Calculated properties

Formula  Space group  Theory  Remark  Formation energy referenced to the Cmmm phases of CsK3Cl4 and CsLi3Cl4 [meV/atom]
CsK2LiCl4  Cmmm  r2SCAN meta-GGA  doubtful: the cell and its end members may not have kept one structure  -7.790